Calculated properties

rhombohedral EuOH [R3̄m], (0001)-plane biaxial strain: -4.5% | DFT-LDA | magnetic moment 2.00 μ_B/atom
SrPtCuZn [R3m] | r2SCAN+SOC (remark: doubtful: it includes the strain energy of another functional's geometry) | formation enthalpy -0.52 eV per atom